Sn3STe2 [P-3m1, trigonal] by MACE-MPA-0 (machine-learned potential) → formation enthalpy -0.33 eV per atom
ordered Al0.2In0.4Ga0.4P [I-4m2, tetragonal], As on the P site (next to 4 In), 1 of 25 replaced by PBEsol (remark: doubtful: it includes the strain energy of another functional's geometry) → substitution energy 0.15 eV
2H-Si0.5Ge0.5 by r2SCAN → cell volume per atom 21.3 Å³ per atom
RuCoNiSi6 [Imm2, orthorhombic] by PET-OMat-S (machine-learned potential) → formation enthalpy -0.38 eV per atom
ordered LiZnAs0.75P0.25 [P-43m, cubic] by r2SCAN → average electron effective mass 0.30 m_0
rock-salt YBi [Fm-3m], (001) surface, 15.8 Å film by r²SCAN+rVV10 (remark: doubtful: it includes the strain energy of another functional's geometry) → surface energy σ 0.68 J/m2
L10 FePd [P4/mmm], (110) surface, 3.8 Å film by MEAM (force field) → surface energy σ 2.02 J/m2
ordered Sn0.1Si0.4Ge0.5 [Cm, monoclinic], Ga on the Si site (site 3 of 4), 1 of 12 replaced by mBJ → computed maximum gap around the Fermi energy 0.839 eV, computed occupied-unoccupied gap 0.000 eV
KFe2As2(101) slab [I4/mmm, tetragonal], 3.6 Å slab by PBEsol (remark: doubtful: it includes the strain energy of another functional's geometry) → surface energy σ 1.03 J/m2
ordered GaP0.4As0.6(11-20) slab [R3m, rhombohedral], 5.9 Å slab by r2SCAN → IP 5.41 eV
Sc2In3AlN6 [C2/m, monoclinic] by PET-OMAD-S (machine-learned potential) → formation enthalpy -0.76 eV per atom
FeCo4 [Immm] by PET-OMat-S (machine-learned potential) (remark: without LO-TO splitting) → highest-frequency Γ mode without LO–TO splitting 261 cm⁻¹
BiSbTe3 [Cm, monoclinic], freestanding sheet, 2 layers thick by PBEsol+D3 → average electron effective mass 0.09 m_0
Au2In3Sn [R-3m], (10-11) surface, 8.0 Å film by vdW-DF-C09 → WF 4.08 eV
D023 zirconium trialuminide(100) slab, 4.0 Å slab by r2SCAN (remark: doubtful: it includes the strain energy of another functional's geometry) → surface energy σ 1.81 J/m2
TiNiSi4 [R-3m, rhombohedral] by PET-OMat-S (machine-learned potential) → cell volume per atom 14.8 Å³ per atom